We ran r2SCAN meta-GGA on Ca3YIn2 in Pmc21 and found that its ρ × λ (worst axis) is 52.4 ×10⁻¹⁶ Ω m².
When monoclinic AgCo<sub>4</sub>La<sub>8</sub> in C2/m is calculated with r2SCAN meta-GGA, the ρ × λ (worst axis) is 40.7 ×10⁻¹⁶ Ω m² and the transport spin polarization is 2 %.
When SrNi3Zn6 in R3m is calculated with r2SCAN meta-GGA, the ρ × λ (worst axis) is 22.4 ×10⁻¹⁶ Ω m².
We ran r2SCAN meta-GGA on BiTi8O7 in Cmmm and found that its ρ × λ (worst axis) is 70.5 ×10⁻¹⁶ Ω m² and its transport spin polarization is 8 %.
We ran r2SCAN meta-GGA on tetragonal InNiNb in I4mm and found that its ρ × λ (worst axis) is 12.8 ×10⁻¹⁶ Ω m².
We ran r2SCAN meta-GGA on trigonal Sn<sub>6</sub>AgBa<sub>2</sub> in P-3m1 and found that its ρ × λ (worst axis) is 46.5 ×10⁻¹⁶ Ω m².
We ran r2SCAN+U on orthorhombic NiCu<sub>2</sub>GeO<sub>4</sub> in Fmm2 and found that its ρ × λ (worst axis) is 233 ×10⁻¹⁶ Ω m² and its transport spin polarization is 19 %.
When tetragonal Cu<sub>4</sub>YSi<sub>3</sub> in P4/mmm is calculated with r2SCAN meta-GGA, the ρ × λ (worst axis) is 14.6 ×10⁻¹⁶ Ω m².
When orthorhombic Sn<sub>2</sub>Co in Cmce is calculated with r2SCAN meta-GGA, the ρ × λ (worst axis) is 89.8 ×10⁻¹⁶ Ω m².
We ran r2SCAN meta-GGA on trigonal Be<sub>8</sub>RhTa<sub>3</sub> in P3m1 and found that its ρ × λ (worst axis) is 29.1 ×10⁻¹⁶ Ω m².
We ran r2SCAN meta-GGA on La2PdIn3 in Pmm2 and found that its ρ × λ (worst axis) is 65.3 ×10⁻¹⁶ Ω m².
We ran r2SCAN+rVV10 on orthorhombic VPdK<sub>2</sub>Se<sub>4</sub> in Fddd and found that its ρ × λ (worst axis) is 86.8 ×10⁻¹⁶ Ω m².
We ran r2SCAN meta-GGA on hexagonal Ga<sub>3</sub>PdSc<sub>3</sub>Ge<sub>2</sub> in P-62m and found that its ρ × λ (worst axis) is 26.8 ×10⁻¹⁶ Ω m².
When orthorhombic ZrHf<sub>2</sub>S in Cmcm is calculated with r2SCAN meta-GGA, the ρ × λ (worst axis) is 29.8 ×10⁻¹⁶ Ω m².
When Sr3Ca4Sn3N2 in Cmmm is calculated with r2SCAN meta-GGA, the ρ × λ (worst axis) is 606 ×10⁻¹⁶ Ω m².
We ran r2SCAN meta-GGA on orthorhombic Ga<sub>5</sub>Au<sub>7</sub>Y in Imm2 and found that its ρ × λ (worst axis) is 27.7 ×10⁻¹⁶ Ω m².